At the r2SCAN+rVV10 level, MoF6 adsorbed on a full inhibitor layer of trimethoxy(propyl)silane (bound by Si(nPr)(OMe)3 + H* → SiC5H13O2* + CH4O; 2.8 per nm²), less one molecule per cell, on non-crystalline SiO2 with 4.1 surface OH groups per square nanometer (1.45 nm² cell) (remark: one patch of a glass that a learned potential made; the slab has a lower form) shows a minimum F(molecule)–H(inhibitor) distance of 2.43 Å, a height of the precursor's Mo relative to the undisturbed layer's topmost non-H atom of -1.4 Å and a q_Bader of the adsorbed molecule of -0.06 e.
At the r2SCAN+rVV10 level, MoF6 adsorbed on a full inhibitor layer of acetylacetone (enol) (bound by Hacac → C5H7O2* + ½ H2; 3.4 per nm²) on bare TiN(100) (1.78 nm² cell) (remark: its electronic state is in doubt; the adsorbed precursor is ionized, so this holds only at about one per cell) shows a minimum F(molecule)–H(inhibitor) distance of 2.18 Å, a height of the precursor's Mo relative to the undisturbed layer's topmost non-H atom of 2.5 Å and a q_Bader of the adsorbed molecule of -0.98 e.